Simulation summary

According to r2SCAN, the CaTi2WO8 (100) surface (No. 12) (10.5 Å thick layer) has a surface energy σ of 0.62 J m-2.

According to EAM (force field), the Co3PdNi2 (11-20) surface (No. 156) (5.1 Å thick layer) has a surface energy σ of 2.00 J m-2.